First-principles data

Task: estimate the harmonic transition-state theory on optB88-vdW//rev-vdW-DF2 result for transfer of C<sub>2</sub>H<sub>4</sub> from adsorbed Ir(C<sub>2</sub>H<sub>4</sub>) to the Ir(100) surface, leaving an Ir adatom (remark: the same calculation in rev-vdW-DF2 missed its lab check on barriers; an earlier saddle may be higher).
Answer: log10 of the forward rate coefficient in s⁻¹ at 200 °C 5.1, log10 of the forward rate coefficient in s⁻¹ at 300 °C 6.3, log10 of the forward rate coefficient in s⁻¹ at 400 °C 7.2 and log10 of the reverse rate constant in s⁻¹ at 300 °C, per site at unit coverages 8.8